| compound | symmetry | case | theory | remark | result |
|---|---|---|---|---|---|
| IrBe2 | I4/mmm | - | rev-vdW-DF2 | - | E_form -0.52 eV per atom |
| Ba₂NiTeO₆ | R3̄m | (011̄2) surface plane | r2SCAN+U | - | γ_surf 0.82 J m-2 |
| iron(III) oxyfluoride (FeOF) | Pmn2₁ | temperature: 300, grain: 50 | Boltzmann equation in r2SCAN+U | without scattering by spins | κ_l,avg (300 K, phonon BTE, r2SCAN+U) 7.38 W m-1 K-1; lattice thermal conductivity along the least conductive direction at 300 K (BTE, r2SCAN+U) 5.63 W m-1 K-1; κ_L,max/κ_L,min at 300 K from the r²SCAN+U phonon BTE 1.71; κ_l,avg at T = 300 K and grain size d = 50 nm from r²SCAN+U 5.3 W m-1 K-1 |
| Sn₃SeS₂ | Pnma | temperature: 900, bands: hse06, carriers: electrons, doping: 19 | AMSET without the carriers' screening of phonons (r2SCAN's bands fitted to HSE06's, with spin-orbit coupling) | - | n-type carrier mobility at 900 K computed with AMSET 42 cm²/Vs; electron mobility μ_e at 900 K along the second-highest-mobility axis (AMSET) 47 cm²/Vs; POP share of the total electron scattering rate at 900 K (pure crystal) 96 %; polar optical phonon scattering rate of electrons in the pure crystal at 900 K 133.2 per ps; electron drift mobility μ computed using AMSET at a carrier density of 10¹⁹ cm⁻³ and 900 K 40 cm²/Vs; electrical conductivity σ calculated with AMSET for 10¹⁹ cm⁻³ electron doping at 900 K 64 S/cm |
| Ga(SeO₄)F | C2/c | - | hybrid DFT (HSE06) | - | theoretical smallest valence-to-conduction band separation at the same k-point 5.06 eV; density ρ 4.26 g/cm3; formation energy with respect to competing phases -1 meV atom⁻¹ |
| Sm₃O₃(AsO₄) | P2₁/c | - | DFT (r2SCAN) | - | E_form -3.09 eV per atom |
| HoAgS₂ | R3̄m | - | hybrid DFT (HSE06) | 4f levels left out | theoretical smallest valence-to-conduction band separation at the same k-point 3.27 eV |
| Ba₇PbMn₆O₂₀ | Cm | temperature: 300 | hybrid DFT (HSE06) | - | four-phonon scattering fraction for heat-carrying phonons at 300 K (BTE, HSE06) 14.9 %; Λ at κ_cum/κ_L = 0.5 (HSE06 phonon BTE, 300 K) 4.7 nm |
| Cs₃As₆P | P4₁ | - | r2SCAN+rVV10 | - | incompressibility 13 GPa |
| Ti₃Mo | Immm | (102) surface plane | DFT (r2SCAN) | - | γ_surf 2.20 J m-2 |
| C14 Laves phase ScRe₂ | - | - | r2SCAN with the coupling to phonons | - | γ (r2SCAN) 7.60 mJ/(mol K²) |
| SnRe₂O₆ | P4₂/mnm | nonmagnetic calculation | DFT (r2SCAN) | - | volume per atom 11.3 Å³ per atom |
| Be₅O₅H | Cm | (100) surface plane | DFT (r2SCAN) | - | γ_surf 0.79 J m-2 |
| rucklidgeite (PbBi₂Te₄) | R3̄m | temperature: 600, bands: hse06, carriers: holes, doping: 19 | r2SCAN's bands fitted to HSE06's (with spin-orbit coupling) | - | input bandgap (HSE06+SOC) 0.11 eV |
| ScHfSiAs | R3m | - | DFT (r2SCAN) | - | density ρ 6.80 g/cm3; formation energy with respect to competing phases 214 meV atom⁻¹; E_coh per atom 5.49 eV per atom; D(E_F) 0.18 per eV per atom |
| Li₅Si₃ | R3̄m | - | DFT (r2SCAN) | - | E_form -0.18 eV per atom |